DFT results

1. TiAs in #194, uniaxial strain ε = +4.5% along [11-20]: r²SCAN cell volume per atom 18 Å³ per atom
2. Mo2SiGe in #65: PBEsol (remark: without LO-TO splitting) highest phonon wavenumber at q = 0 (without LO–TO splitting) 403 cm-1
3. Cu4SnSiS6 in Cm, -1.2% biaxial strain in the (001) plane: HSE06 cell volume per atom 19 Å³ per atom
4. TiGeO4 in #119, +2% biaxial strain parallel to (001), zero out-of-plane strain: r²SCAN mean nearest-neighbour (NN) spacing 1.916 angstrom, min. Ti–1NN distance 1.961 angstrom, first-shell Ti bond distance (max.) 2.004 angstrom
5. Cd2Zn2STe3 in #156: AM05 (remark: without LO-TO splitting) highest phonon wavenumber at q = 0 (without LO–TO splitting) 289 cm-1
6. GeSi7 in #215: r²SCAN calculated band gap E_g 0.6 eV
7. Ti2W in C2/m: LDA calculated band gap E_g 0.0 eV
8. CaMg2CdO4 in Cmmm, -1.5% biaxial strain in the (001) plane: r2SCAN+D3(BJ)-ATM static dielectric constant ε_0 26
9. CuAgHgSnS4 in #82, (001) plane strained biaxially by +1.5%: PBEsol minimum optical phonon frequency ω_min at the Γ point (imaginary modes negative) 34.00 cm-1
10. Li2SiTeO6 in #146: r²SCAN (remark: without LO-TO splitting) highest phonon wavenumber at q = 0 (without LO–TO splitting) 742 cm-1
11. Sr2ScWS3O3 in Cm: HSE06 formation energy per atom -2.2 eV/atom
12. LuNbO4 in #13: PBEsol static dielectric constant ε_0 18; vs observed: LuNbO4 (C2/c): static permittivity = 17.4 (ceramic, microwave frequency (GHz))
13. LaTeF in #187: LDA elastic stiffness constant C13 43.89 GPa, elastic stiffness constant C33 132.4 GPa, elastic stiffness constant C44 46.45 GPa, VRH Poisson's ratio 0.274, polycrystalline longitudinal sound velocity 4.529 km s⁻¹, polycrystalline shear wave velocity 2.527 km s⁻¹
14. LaAlF6 in #225: PBEsol isotropic shear modulus μ (Hill approximation) 32.89 GPa, aggregate Young's modulus Y (VRH) 87.56 GPa, elastic stiffness constant C11 214.8 GPa, elastic stiffness constant C12 22.25 GPa, elastic stiffness constant C44 12.80 GPa, VRH Poisson's ratio 0.331
15. B2 PdAl in #221, strained +3.38% in shear between [110] and [001]: TM near-Fermi-level density of states (DOS, window half-width ≈ 0.2 eV) 0.319 states/eV per atom, Fermi-surface average of v_F 10.20 10⁵ m/s, elastic strain energy 5.001 meV per atom, τ 3.448 GPa
16. stibnite Sb2S3, (001) plane strained biaxially by +1.5%: rVV10 elastic strain energy 2.157 meV per atom, half-trace of the in-plane stress tensor (compression negative) 0.886 GPa